Crystal & Symmetry & Theory & Formation energy [eV per atom] & observed \\
\hline
CrSnOsO6 & P42nm & r2SCAN+U & -1.75 & - \\
hP16-WB3 & P63/mmc & PBE & -0.30 & - \\
layered antiperovskite I$_2$Na$_4$O & - & r2SCAN+rVV10 & -1.46 & - \\
monoclinic O$_7$Se$_2$Tl$_4$ & Cm, No. 8 & r2SCAN+rVV10 & -0.92 & - \\
cubic Fe-Ru compound FeRu & Pm$\bar{3}$m, No. 221 & r2SCAN & 0.06 & - \\
orthorhombic Cu$_2$GeTe$_4$Tl$_2$ & Fmm2, No. 42 & HSEsol & -0.22 & - \\
tetragonal Ti-Ag compound Ti$_3$Ag$_2$ & I4/mmm, No. 139 & r2SCAN & -0.01 & - \\
tetragonal EuO$_4$S & I$\bar{4}$2m, No. 121 & r2SCAN+rVV10 & -2.39 & - \\
monoclinic cesium nitride (CsN$_3$) & C2/m, No. 12 & r2SCAN & -0.18 & CsN3 (I4/mcm): formation enthalpy = -4.7 kcal/mol, or -0.051 eV/atom (298 K) \\
tetragonal potassium cadmium indium telluride (KCd$_2$InTe$_4$) & I$\bar{4}$2m, No. 121 & PBE & -0.51 & - \\
triclinic copper silver phosphide (Cu$_3$AgP$_8$) & P$\bar{1}$, No. 2 & HSE06 & -0.15 & - \\
FeSc2AlO6 & Pmn21 & r2SCAN+U & -3.22 & - \\
Mg3CrS4 & Pm-3m & r2SCAN & -1.47 & - \\
orthorhombic rhenium fluoride (ReF$_4$) & Cmce, No. 64 & r2SCAN+rVV10 & -2.17 & - \\
cubic Zr-Pt-Ga compound ZrPtGa & F$\bar{4}$3m, No. 216 & r2SCAN & -0.94 & - \\
MnSi & Pm-3m & PBE & -0.31 & MnSi (P213): formation enthalpy = -60.7 kJ/mol (298 K) \\